Computed values

* V2Nb4C3 in C2/m, (110) slab, 9.0 Å thick layer: r²SCAN E_vac − EF 3.10 eV
* 1T-PtTe2, Te-site Bi, 1-in-18 replacement: PBE+D3(BJ) lattice parameter along the a axis 4.055 angstrom, c 5.100 angstrom, mean dopant-site bond length (CN = 3) 2.782 angstrom, lattice volume change on a per-atom basis 0.643 %